Crystal	Symmetry	Method	Cell volume per atom [Å³ per atom]
Ta2V2W3	R-3m	vdW-DF3-opt2	16
EuMnCoP2	I-4m2	PET-OMat-S (machine-learned potential)	16